Computed values

Task: estimate the N12 result for I-site Te in trigonal ThPbI₆ (No. 163) (1/24 substitution).
Answer: net μ_spin per cell 1 Bohr magnetons and maximum site-projected spin moment 0.340 Bohr magnetons

Task: estimate the r2SCAN+rVV10 result for S-site Cl (site 6 of 7) in monoclinic Ag₄CdGe₂S₇ (No. 9) (1/14 substitution).
Answer: net μ_spin per cell 1 Bohr magnetons and maximum site-projected spin moment 0.207 Bohr magnetons

Task: estimate the HISS result for S-site As in orthorhombic Na₂CoS₂ (No. 72) (1/12 substitution).
Answer: net μ_spin per cell 17 Bohr magnetons and maximum site-projected spin moment 2.507 Bohr magnetons

Task: estimate the r²SCAN result for a neutral Rb vacancy (10-fold site) in orthorhombic Rb₂As₃ (No. 69) (cell size N_atoms = 30) (remark: doubtful: the moment doesn't fit the electron count, so bands are partly filled on this k-mesh).
Answer: net μ_spin per cell 0.704 Bohr magnetons and maximum site-projected spin moment 0.062 Bohr magnetons